Simulation summary

When the (0 0 1) facet of Cs2NaGdHF5 (I4mm) is calculated with r2SCAN, the surface energy is 0.3 J/m². When the (3 0 1) facet of potassium bismuth telluride K3BiTe3 (P2_13) is calculated with r2SCAN+rVV10 (remark: perhaps lowered by a distortion), the surface energy is 0.3 J/m². When the (1 0 0) facet of rubidium potassium bismuth selenide RbK2BiSe3 (P2_13) is calculated with r2SCAN+rVV10, the surface energy is 0.3 J/m². We ran r2SCAN on the (2 1 1) facet of lutetium niobium carbide Lu6Nb2C7 (Fm-3m) and found that its surface energy is 1.8 J/m².